Computed values

| crystal | system | theory | remark | electron affinity χ [eV] |
|---|---|---|---|---|
| stannous iodide | 2D sheet | DFT-PBEsol | - | 3.9 |
| In4Te2SeS | 2D sheet | HSE06@PBE | doubtful | 4.1 |